rev-vdW-DF2 gives tetragonal FeNiP (space group P4/nmm) a formation energy of -0.46 eV/atom.
r²SCAN+rVV10 gives orthorhombic Al₃As₂N (space group Cmc2₁) a volume per atom of 17.5 Å³ per atom.
TASK gives InGa4P2Bi3 (space group R3m) a density of states N(E) averaged over approximately EF ± 0.2 eV of 0.041 states/eV per atom.
PET-MAD-S 1.6 (machine-learned potential) predicts that B1 scandium monosulfide (-0.75% axial strain in the [001] direction) (remark: without LO-TO splitting) has a highest-frequency Γ mode without LO–TO splitting of 340 1/cm.
PET-OMAD-S (machine-learned potential) gives monoclinic Sr₂SnS₃ (space group C2/c) a volume per atom of 26.0 Å³ per atom.
GGA-PBEsol gives monoclinic Y₂InCu₃O₆ (space group C2/m) (at 4 GPa) a calculated direct gap Eg,dir of 2.009 eV.
r²SCAN+SOC gives TaAg (space group P4/mmm) a density of states N(E) averaged over approximately EF ± 0.2 eV of 0.830 states/eV per atom.
GGA-PBEsol predicts that Zr4Pt2CN (space group P-3m1) has a calculated Eg of 0.00 eV.